First-principles data

Compound; Space group; System; Functional; Remark; Result
CdCl6KSb; P312; neutral H interstitial defect, 27-atom cell; PBEsol; -; "cell spin magnetic moment 1 μ_B; maximum local spin moment 0.401 μ_B"
(10-10) AgCu2GaSc4 surface; R-3m; 6.7 Å film; N12; -; near-Fermi-level density of states (DOS, window half-width ≈ 0.2 eV) 1.071 states/eV per atom
Si8Ta2TiZr; Amm2; -; r2SCAN+SOC; -; near-Fermi-level density of states (DOS, window half-width ≈ 0.4 eV) 0.389 states/eV per atom
HfS3SeZr; C2/m; sheet, 1 layer; r2SCAN+D3(BJ); -; cleaving energy 0.33 J/m^2
Co4NbPt; F-43m; -; r2SCAN+rVV10; -; "near-Fermi-level density of states (DOS, window half-width ≈ 0.4 eV) 1.003 states/eV per atom; degree of spin polarisation around E_F -61.45 %; maximum local spin moment 1.893 μ_B"
β-Cr2N; P-31m; N-site As (site 1 of 2), 11.1% As; rev-vdW-DF2; -; near-Fermi-level density of states (DOS, window half-width ≈ 0.4 eV) 0.944 states/eV per atom
Ge2Sc2Se5; Cm; neutral missing Se atom (site 1 of 5), 36-atom cell; GW (G0W0@r2SCAN); doubtful; "theoretical largest energy gap near the Fermi level 0.724 eV; theoretical HOMO-LUMO gap 0.724 eV"
(110) IrMn3Si surface; P213; 8.8 Å film; r2SCAN; doubtful; work function φ 4.34 eV
MgF2; -; (110) film, about 10 Å thick, with Cl for the outermost F; HISS; -; theoretical band-gap energy 4.97 eV
WPd3; -; (100) film, about 9 Å thick ({0001} on the underlying hexagonal axes), with Pt for the outermost Pd; PBEsol; -; work function φ 5.40 eV
C2S2Ti3Zr; P3m1; neutral C-on-S antisite (next to 6 Ti), 32-atom cell, from the pure elements; HSE06; doubtful: it includes the strain energy of another functional's geometry; ΔE_f 3.61 eV
YSiO; R-3m; neutral O vacancy, 24-atom cell, from the pure elements; MACE-MPA-0+D3(BJ) (machine-learned potential); -; ΔE_f 6.14 eV